First-principles data

[r2SCAN meta-GGA] CaSc2Pd9 (space group R-3m): D(E_F) = 0.76 per eV per atom
[r2SCAN+rVV10] FeAuTe4 (space group C2/m): D(E_F) = 0.48 per eV per atom
[r2SCAN meta-GGA] PdPtSi2 (space group P2_1/m): D(E_F) = 0.24 per eV per atom
[r2SCAN meta-GGA] IrGeAs (space group P2_1/c): D(E_F) = 0.030 per eV per atom
[r2SCAN meta-GGA] ZrCo2B2 (space group P2_1/m): D(E_F) = 0.48 per eV per atom
[r2SCAN meta-GGA] La2Co2Si2C (space group C2/m): D(E_F) = 0.50 per eV per atom
[r2SCAN meta-GGA] Nb4Ge2CN (space group P-3m1): D(E_F) = 0.36 per eV per atom
[r2SCAN meta-GGA] Ca8Ir2Ga (space group C2/m): D(E_F) = 0.82 per eV per atom
[r2SCAN meta-GGA] YAu2Al2 (space group P4/nmm): D(E_F) = 0.40 per eV per atom
[r2SCAN meta-GGA] HfMn6GaSn5 (space group P-6m2): D(E_F) = 0.59 per eV per atom
[r2SCAN+rVV10] Pd2HfTe3 (space group P2_1/m): D(E_F) = 0.63 per eV per atom
[r2SCAN+U+rVV10] Rb4FeTeCl12 (space group P4/mmm): D(E_F) = 0.32 per eV per atom
[r2SCAN meta-GGA] TaCo4Al5 (space group P4/mmm): D(E_F) = 0.31 per eV per atom
[r2SCAN meta-GGA] V2Ni8Ge (space group C2/m): D(E_F) = 0.79 per eV per atom
[r2SCAN meta-GGA] Ti8CuSb2 (space group C2/m): D(E_F) = 0.77 per eV per atom
[r2SCAN meta-GGA] BaIr4In6 (space group I-42m): D(E_F) = 0.64 per eV per atom
[r2SCAN meta-GGA] Hf5NbN6 (space group C2/m): D(E_F) = 0.26 per eV per atom
[r2SCAN meta-GGA] ZnGa8Al2 (space group P4/mmm): D(E_F) = 0.37 per eV per atom
[r2SCAN+rVV10] La6PdTe5 (space group C2/m): D(E_F) = 0.52 per eV per atom
[r2SCAN+rVV10] AcThTe6 (space group Amm2): D(E_F) = 0.21 per eV per atom
[r2SCAN+rVV10] In3SnTe4 (space group I4/mmm): D(E_F) = 0.39 per eV per atom
[r2SCAN meta-GGA] ScPdAs (space group Pnma): D(E_F) = 0.028 per eV per atom
[r2SCAN meta-GGA] Fe5ZnAl2 (space group I4/mmm): D(E_F) = 0.79 per eV per atom
[r2SCAN+rVV10] Rb3Ce2HfSe6 (space group C2/m): D(E_F) = 0.51 per eV per atom
[r2SCAN meta-GGA] NiPd3Al4 (space group P4/mmm): D(E_F) = 0.32 per eV per atom
[r2SCAN meta-GGA] SrCu2SiP (space group I4mm): D(E_F) = 0.22 per eV per atom
[r2SCAN+rVV10] NaCl-type DyBi: D(E_F) = 0.12 per eV per atom
[r2SCAN meta-GGA] Sr2Ag4Zn3In (space group P-4m2): D(E_F) = 0.48 per eV per atom
[r2SCAN meta-GGA] Ti7V6 (space group R-3m): D(E_F) = 1.49 per eV per atom
[r2SCAN meta-GGA] LiBa2AlGe2 (space group Ibam): D(E_F) = 0.071 per eV per atom
[r2SCAN meta-GGA] FeRh6B3 (space group Cm): D(E_F) = 0.68 per eV per atom
[r2SCAN meta-GGA] Cr4RhIr (space group F-43m): D(E_F) = 0.54 per eV per atom